We ran r2SCAN on tetragonal Nb2RhPt (P4/mmm, tetragonal) and found that its K_0 is 244 GPa.